First-principles data

- PbSi2 (P3m1): PBE+rVV10L average DOS within approximately ±0.4 eV of the Fermi level 0.260 states/eV per atom
- HfTi2Mo3N6 (P3m1), +0.8% biaxial strain in the (0001) plane: PBEsol average DOS within approximately ±0.4 eV of the Fermi level 0.405 states/eV per atom, energy difference ΔE with respect to the unstrained lattice 2.249 meV/atom, average in-plane stress (σxx + σyy)/2 (tensile > 0) 4.597 GPa